Simulation summary

## B<sub>2</sub>AsSb (R3m, rhombohedral)
DFT (LDA) results
formation energy: 0.22 eV/atom